Calculated properties

| Crystal | Space group | Theory | Enthalpy of formation [eV atom⁻¹] | expt. |
|---|---|---|---|---|
| CuS (cupric sulfide) | P63mc, hexagonal | DFT-PBEsol | -0.22 | CuS (P63/mmc): formation enthalpy -53.1 kJ/mol (298 K) |